[PBEsol] Nb5V2 (R-3m): density of states within about 0.2 eV of the Fermi level = 1.518 states/eV per atom